Calculations on Se on O's site in bixbyite In2O3 (Ia-3) (charge +1, spin 1/2, about C1 symmetry, nucleus: In with 5 O at 2.09 to 2.24 Å and 1 Se at 2.90 Å, 2.9 Å from the atom with the most spin) with r2SCAN on HSE06 geometries (remark: this charge is never the stable one; the isotropic part lacks core polarization) yield an isotropic ¹¹⁵In hyperfine coupling a of 38.3 MHz and an axial ¹¹⁵In hyperfine coupling b (A∥ = a + 2b) of 11.8 MHz.

With PBEsol on HSE06 geometries, we obtain for N on O's site next to a vacancy of In in InGaZnO4 (P2/m) (Ga and Zn ordered in rows, charge +1, spin 1/2, on the In site with 6 O at a mean 2.19 Å and the O site with 1 Ga and 3 In at a mean 2.15 Å, about C1 symmetry, nucleus: In with 6 O at 2.11 to 2.46 Å, 2.85 Å from the atom with the most spin) (remark: the isotropic part lacks core polarization) an isotropic ¹¹⁵In hyperfine coupling a of 150 MHz and an axial ¹¹⁵In hyperfine coupling b (A∥ = a + 2b) of 5.28 MHz.

With DD-PBE0 on HSE06 geometries, we obtain for the hydrogen–boron complex (H_i–B_In) in zinc-blende InP (charge 0, spin 1/2, about C3v symmetry, nucleus: In with 4 P at 2.54 to 2.55 Å, 2.54 Å from the atom with the most spin, mean of 3 alike) (remark: this charge is never the stable one; the isotropic part lacks core polarization) an isotropic ¹¹⁵In hyperfine coupling a of -69.0 MHz and an axial ¹¹⁵In hyperfine coupling b (A∥ = a + 2b) of -1.42 MHz.

Calculations on the chromium–indium complex (Cr_i–In_Si) in diamond cubic Si (Fd-3m, cubic) (charge +1, spin 2, about Cs symmetry, nucleus: In with 4 Si at 2.45 to 2.68 Å and 1 Cr at 2.61 Å, part of the defect, 2.61 Å from the atom with the most spin) with r2SCAN on HSE06 geometries (remark: rough, as it's sensitive to the k-mesh; the isotropic part lacks core polarization; in a test radical the isotropic part was over 25% off the all-electron value) yield an isotropic ¹¹⁵In hyperfine coupling a of -8.66 MHz and an axial ¹¹⁵In hyperfine coupling b (A∥ = a + 2b) of -9.95 MHz.

With PBEsol on HSE06 geometries, we obtain for the zinc–indium complex (Zn_Ga–In_Ga) in wurtzite GaN (charge 0, spin 1/2, about Cs symmetry, nucleus: In with 4 N at 2.10 to 2.12 Å, part of the defect, 5.0 Å from the atom with the most spin) (remark: the isotropic part lacks core polarization) an isotropic ¹¹⁵In hyperfine coupling a of -49.6 MHz and an axial ¹¹⁵In hyperfine coupling b (A∥ = a + 2b) of 6.72 MHz.

Calculations on the indium–copper complex (In_Zn–Cu_Zn) in zincite (OZn) (charge +1, spin 1/2, about C1 symmetry, nucleus: In with 4 O at 2.03 to 2.06 Å, part of the defect, 3.39 Å from the atom with the most spin) with r2SCAN on HSE06 geometries (remark: rough, as it's sensitive to the k-mesh; the isotropic part lacks core polarization) yield an isotropic ¹¹⁵In hyperfine coupling a of -8.67 MHz and an axial ¹¹⁵In hyperfine coupling b (A∥ = a + 2b) of 0.40 MHz.